Q: What does SevenNet-0 (machine-learned potential) give for Fe substituting for Sn in BaAg2SnS4 in I222 (1 in 4)?
A: The substitution energy is 0.9 eV.

Task: estimate the DFT-LDA result for the (10-10) Nb2CN surface in R-3m (4.5 Å film).
Answer: density of states within about 0.2 eV of the Fermi energy 0.642 states/eV per atom